DFT results

crystal	case	functional	remark	result
shorted FeCAP made of (111)-oriented Pca21 ZrO2 and Ru(0001) electrodes	6 cation planes thick, hcp Ru strained to fit the film, abrupt single-domain model, polarization counted from cubic fluorite, polarized from bottom to top, with one O vacancy just above cation plane 4 from the bottom (by its place in the cubic fluorite), on a site that is threefold in the bulk, one per 46 Å², neutral cell	r²SCAN+rVV10	not checked against measurements; an energy is sensitive to spin	vacancy formation energy (relative to O2 at 0 K, uncorrected) 6.46 eV
polar orthorhombic Hf0.5Zr0.5O2(111) thin film (space group Pca2_1) with iridium (111) top and bottom electrodes shorted together	6 cation planes thick, ordered alloy, fcc Ir strained to fit the film, abrupt single-domain model, polarization counted from cubic fluorite, polarized from bottom to top, with one O vacancy just above cation plane 1 from the bottom (by its place in the cubic fluorite), on a site that is fourfold in the bulk, one per 45 Å², neutral cell	PBEsol on r²SCAN+rVV10 geometries	not checked against measurements; includes a local reversal of the film's polarization	vacancy formation energy (relative to O2 at 0 K, uncorrected) 3.65 eV
short-circuited MIM structure (insulator: wurtzite AlN(0001), electrodes: WSi2(110))	8 cation planes thick, tetragonal WSi2 strained to fit the film, abrupt single-domain model, polarized from bottom to top, with one N vacancy in the outermost layer at the bottom interface, one per 75 Å², neutral cell	r²SCAN+rVV10	not checked against measurements; an electrode reconstructed	vacancy formation energy (relative to N2 at 0 K, uncorrected) 3.42 eV; number of electrons that the defect gives the bottom electrode's own atoms (Bader) 1.94; number of electrons that the defect gives the top electrode's own atoms (Bader) 0.02
Pt(111)/wz-Al0.67Sc0.33N(0001)/Pt(111) heterostructure under short-circuit conditions	8 cation planes thick, ordered alloy with zigzag chains of the rarer cation, fcc Pt strained to fit the film, abrupt single-domain model, polarized from bottom to top, with one N vacancy in the layer of cation plane 2 from the bottom, one per 55 Å², neutral cell	r²SCAN+rVV10	not checked against measurements	vacancy formation energy (relative to N2 at 0 K, uncorrected) 3.66 eV; number of electrons that the defect gives the bottom electrode's own atoms (Bader) 0.32; number of electrons that the defect gives the top electrode's own atoms (Bader) 0.01
Al(111)/wz-Al0.67Sc0.33N(0001)/Al(111) heterostructure under short-circuit conditions	8 cation planes thick, ordered alloy with zigzag chains of the rarer cation, fcc Al strained to fit the film, abrupt single-domain model, polarized from bottom to top, with one N vacancy in the layer of cation plane 3 from the bottom, one per 55 Å², neutral cell	PBEsol with a finer k-mesh on r²SCAN+rVV10 geometries	not checked against measurements; an electrode reconstructed	vacancy formation energy (relative to N2 at 0 K, uncorrected) 4.39 eV